Calculated properties

* SnGaZnSb3 (space group Imm2, no. 44): r²SCAN+rVV10 average Zn Bader charge 0.31 e, average Ga Bader charge 0.36 e, average Sn Bader charge 0.36 e, average Sb Bader charge -0.34 e
* Mn3Nb2Zr (space group P4/mmm, no. 123): r²SCAN average Zr Bader charge 0.97 e, average Nb Bader charge 0.44 e, average Mn Bader charge -0.61 e
* Au11CaSi (space group C2/m, no. 12): r²SCAN average Ca Bader charge 1.54 e, average Au Bader charge -0.23 e, average Si Bader charge 0.96 e
* AlGaCuIr (space group Cmme, no. 67): r²SCAN average Ir Bader charge -2.07 e, average Cu Bader charge -0.44 e, average Ga Bader charge 0.46 e, average Al Bader charge 2.04 e
* ZrNb2Sb (space group Cmcm): r²SCAN average Zr Bader charge 1.22 e, average Nb Bader charge 0.19 e, average Sb Bader charge -1.61 e
* Y4LiS5 (space group I4/m, no. 87): r²SCAN average Li Bader charge 0.91 e, average Y Bader charge 1.80 e, average S Bader charge -1.62 e
* ScPdAgIn (space group F-43m): r²SCAN average Sc Bader charge 1.60 e, average Pd Bader charge -1.10 e, average Ag Bader charge -0.66 e, average In Bader charge 0.16 e
* UPa3K4N8 (space group R-3m, no. 166): r²SCAN average K Bader charge 0.77 e, average Pa Bader charge 2.51 e, average U Bader charge 2.36 e, average N Bader charge -1.62 e
* PaScTl2Te4 (space group P2/m, no. 10): r²SCAN+rVV10 average Tl Bader charge 0.48 e, average Sc Bader charge 1.64 e, average Pa Bader charge 1.72 e, average Te Bader charge -1.08 e
* IrRuFeSi (space group F-43m, no. 216): r²SCAN average Fe Bader charge 0.80 e, average Ru Bader charge -0.46 e, average Ir Bader charge -1.17 e, average Si Bader charge 0.83 e
* KTh2(PO4)3 (space group C2/c): r²SCAN average K Bader charge 0.90 e, average Th Bader charge 2.95 e, average P Bader charge 3.88 e, average O Bader charge -1.54 e
* AlPtLa (space group P-62m, no. 189): r²SCAN average La Bader charge 1.46 e, average Pt Bader charge -2.48 e, average Al Bader charge 1.02 e
* NZP-type CdZr4P6O24: r²SCAN average Cd Bader charge 1.46 e, average Zr Bader charge 2.82 e, average P Bader charge 3.91 e, average O Bader charge -1.51 e
* Y2P4O13 (space group C222_1, no. 20): r²SCAN average Y Bader charge 2.38 e, average P Bader charge 3.90 e, average O Bader charge -1.57 e
* ScTl3Sb2S6 (space group C2/m, no. 12): r²SCAN+rVV10 average Tl Bader charge 0.60 e, average Sc Bader charge 1.85 e, average Sb Bader charge 1.31 e, average S Bader charge -1.04 e
* In2Ni4YCa (space group Pmm2, no. 25): r²SCAN average Ca Bader charge 1.31 e, average Y Bader charge 1.60 e, average Ni Bader charge -0.49 e, average In Bader charge -0.47 e
* LaCeGeSi (space group Amm2): r²SCAN average La Bader charge 1.27 e, average Ce Bader charge 1.23 e, average Ge Bader charge -1.25 e, average Si Bader charge -1.25 e
* Au3Mo2Ti4C3 (space group C2/c, no. 15): r²SCAN average Ti Bader charge 1.60 e, average Mo Bader charge 1.03 e, average Au Bader charge -1.00 e, average C Bader charge -1.82 e
* Be23Ti6 (space group Fm-3m, no. 225): r²SCAN average Ti Bader charge 1.04 e
* CsSb2O8P (space group C2/m, no. 12): r²SCAN average Cs Bader charge 0.92 e, average Sb Bader charge 3.15 e, average P Bader charge 3.90 e, average O Bader charge -1.39 e
* Mg2CuLaS4 (space group Cmcm, no. 63): r²SCAN average La Bader charge 1.89 e, average Cu Bader charge 0.45 e, average Mg Bader charge 1.71 e, average S Bader charge -1.44 e
* Ir4Hf3Mg (space group R-3m, no. 166): r²SCAN average Mg Bader charge 1.62 e, average Hf Bader charge 1.83 e, average Ir Bader charge -1.78 e
* C26H36N4O8Zn (space group P-1, no. 2): r²SCAN+rVV10 average N Bader charge -1.21 e, average H Bader charge 0.19 e, average Zn Bader charge 1.39 e, average C Bader charge 0.26 e, average O Bader charge -1.27 e
* TaSe5 (space group Cmcm, no. 63): r²SCAN+rVV10 average Ta Bader charge 1.76 e, average Se Bader charge -0.35 e
* NpCa5N5 (space group C2/m, no. 12): r²SCAN average Ca Bader charge 1.39 e, average Np Bader charge 2.25 e, average N Bader charge -1.74 e
* Ca4GeN4 (space group P-1, no. 2): r²SCAN average Ca Bader charge 1.43 e, average Ge Bader charge 1.81 e, average N Bader charge -1.89 e
* Ga3Y4Si (space group Pmm2, no. 25): r²SCAN average Y Bader charge 1.55 e, average Ga Bader charge -1.50 e, average Si Bader charge -1.71 e
* L21 SnNbNi2: r²SCAN average Ni Bader charge -0.57 e, average Nb Bader charge 1.09 e, average Sn Bader charge 0.04 e
* Bi4AuAg3Ba2 (space group P-4m2, no. 115): r²SCAN+rVV10 average Ba Bader charge 1.32 e, average Ag Bader charge -0.29 e, average Au Bader charge -0.68 e, average Bi Bader charge -0.27 e
* MgSr2Ba6 (space group C2/m, no. 12): r²SCAN average Ba Bader charge 0.21 e, average Sr Bader charge 0.31 e, average Mg Bader charge -1.67 e
* RhY2Ge2 (space group C2/m, no. 12): r²SCAN average Y Bader charge 1.66 e, average Rh Bader charge -1.26 e, average Ge Bader charge -1.03 e
* C2H8N6NiS2 (space group P2_1/c, no. 14): r²SCAN+rVV10 average Ni Bader charge 0.71 e, average C Bader charge 1.13 e, average N Bader charge -1.00 e, average H Bader charge 0.45 e, average S Bader charge -0.29 e